{"compound": "Sr5P8", "space_group": "C2/m", "system": "interstitial H, in the growth that favours it most", "method": "r²SCAN+rVV10 with HSE06 band edges", "E_form (EF at midgap) [eV]": 1.05}
{"compound": "NiAs-type magnesium telluride", "system": "N-for-Te substitution (NTe), Δμ at the growth limit of lowest defect ΔHf", "method": "r²SCAN+rVV10 with HSE06 band edges", "remark": "further charges may be stable", "E_form (EF at midgap) [eV]": 2.11}
{"compound": "Ba1 N8 O1 Si6", "space_group": "#44", "system": "C-for-N substitution (CN), defect at 4d (0, 0.31, 0.81), synthesis conditions under which it forms most readily", "method": "r²SCAN with HSE06 band edges", "remark": "further charges may be stable", "E_form (EF at midgap) [eV]": 0.90}
{"compound": "As7 Ga8 Sb1", "space_group": "#216", "system": "Si-for-Ga substitution (SiGa), lattice site 16e (0.13, 0.13, 0.13), growth environment where the defect forms most readily", "method": "r²SCAN with HSE06 band edges", "E_form (EF at midgap) [eV]": 0.36}
{"compound": "Li4 P2 Sr1", "space_group": "#166", "system": "vanadium-for-Li substitution, 6c site at fractional coordinates (0, 0, 0.14), growth optimized for forming this defect", "method": "r²SCAN with HSE06 band edges", "E_form (EF at midgap) [eV]": 1.10}
{"compound": "orthorhombic iron disulfide", "system": "N-for-S substitution (NS), Δμ at the growth limit of lowest defect ΔHf", "method": "r²SCAN with HSE06 band edges", "E_form (EF at midgap) [eV]": 3.10}
{"compound": "MgCdTeSe", "space_group": "R3m", "system": "Cd vacancy, in the growth that favours it most", "method": "r²SCAN+rVV10 with HSE06 band edges", "remark": "further charges may be stable", "E_form (EF at midgap) [eV]": 0.92}
{"compound": "La1 O9 V3", "space_group": "#11", "system": "vacancy on the vanadium sublattice (v_{V}), lattice site 2e (0.74, 0.25, 0.35), growth environment where the defect forms most readily", "method": "r²SCAN with HSE06 band edges", "E_form (EF at midgap) [eV]": 4.84}
{"compound": "tungsten sulfoselenide (WSeS)", "space_group": "#164", "system": "N-for-S substitution (NS), Δμ at the growth limit of lowest defect ΔHf", "method": "r²SCAN+rVV10 with HSE06 band edges", "E_form (EF at midgap) [eV]": 1.13}
{"compound": "Al5 C3 N1", "space_group": "#186", "system": "Tb-for-Al substitution (TbAl), at (0, 0, 0.19) on Wyckoff site 2a, growth optimized to form this defect", "method": "r²SCAN with HSE06 band edges", "E_form (EF at midgap) [eV]": 1.18}
{"compound": "Co1 Ge1 Te1", "space_group": "#61", "system": "vacancy on the Te sublattice (VTe), Δμ at the growth limit of lowest defect ΔHf", "method": "r²SCAN with HSE06 band edges", "E_form (EF at midgap) [eV]": 2.56}
{"compound": "B1 Ca1 N3 Sr2", "space_group": "#123", "system": "La-for-Ca substitution (LaCa), Δμ at the growth limit of lowest defect ΔHf", "method": "r²SCAN with HSE06 band edges", "E_form (EF at midgap) [eV]": -0.33}
{"compound": "ilmenite TiSnO3", "system": "Ti-on-Sn antisite defect (TiSn), Δμ at the growth limit of lowest defect ΔHf", "method": "r²SCAN+rVV10 with HSE06 band edges", "remark": "further charges may be stable", "E_form (EF at midgap) [eV]": 2.15}
{"compound": "alpha-magnesium nitride", "system": "H in an interstitial position (H_{i}), Δμ at the growth limit of lowest defect ΔHf", "method": "r²SCAN with HSE06 band edges", "E_form (EF at midgap) [eV]": 0.42}
{"compound": "Cu2 Na2 S4 Zr1", "space_group": "#12", "system": "Mg-for-Cu substitution (MgCu), Δμ at the growth limit of lowest defect ΔHf", "method": "r²SCAN with HSE06 band edges", "remark": "further charges may be stable", "E_form (EF at midgap) [eV]": 0.84}
{"compound": "Cd2 S3 Zn1", "space_group": "#44", "system": "Zn-on-Cd antisite defect (ZnCd), Δμ at the growth limit of lowest defect ΔHf", "method": "r²SCAN with HSE06 band edges", "E_form (EF at midgap) [eV]": 0.05}